hydroxylated monoclinic HfO2(001) surface (7.6 bridging OH/nm²), intact adsorbed EtSH, surface coverage 0.95 nm⁻² by r2SCAN on r2SCAN+rVV10 geometries -> ΔE_vac (adsorbate-covered minus adsorbate-free surface) -0.66 eV